Computed values

Zr2SSe2Te (space group Pm), +0.8% uniaxial strain along [001] by rVV10 → lowest optical phonon frequency at Γ (imaginary shown as negative) 48.25 cm⁻¹